formula, symmetry, functional, average distance from Ba to its 16 nearest neighbors [Å]
BaSrNi2Zn2Ge4, "C222, No. 21", DFT (PBEsol), 3.338